Simulation summary

ωB97M-V//r2SCAN+rVV10 gives the reaction Ga(NH2)2* + F* → Ga vacancy + GaF(NH2)2(g) at a top Ga atom (originally bonded to 5 F) on GaF<sub>3</sub>(01-12) (5-fold-coordinated site) (2.01 nm^2 surface supercell) (remark: not checked against measurements; a state may be metastable) an energy cost of releasing the etch product from the surface into the gas phase of 5.49 eV.
RPBE//r2SCAN+rVV10 predicts that the reaction Sc(PMe3)2* + 3 F* → Sc vacancy + ScF3(PMe3)2(g) at a top Sc atom (originally bonded to 6 F) on six-coordinated surface site of ScF<sub>3</sub>(100) (1.62 nm^2 surface supercell) (remark: not checked against measurements; a state may be metastable; includes a rearrangement of the surface; the vacancy's form may be peculiar to r2SCAN+rVV10) has an energy cost of releasing the etch product from the surface into the gas phase of 2.06 eV.